Simulation summary

- clean ruthenium (0001) surface, reaction [C5H6O2]H* + Ru(EtCp)(dmpd) → [C5H6O2]Ru(EtCp)* + Hdmpd (Ru(EtCp)(dmpd) = (2,4-dimethylpentadienyl)(ethylcyclopentadienyl)ruthenium) at a full inhibitor layer of acetylacetone (enol) (bound by Hacac → C5H7O2* + ½ H2; 2.5 per nm²), 1.57 nm² cell: optB88-vdW//r2SCAN+rVV10 (remark: not checked against measurements) reaction energy to the adsorbed products, relative to the separated reactants -0.25 eV, net reaction energy with reactants and products at infinite separation 0.67 eV
- reaction Zn(N(CH3)2)(C2H5)* → Zn(C2H5)* + N(CH3)2* on Mo(110): rev-vdW-DF2 (remark: this method puts whole depositions too far uphill) reaction energy for separately adsorbed reactants and products -0.46 eV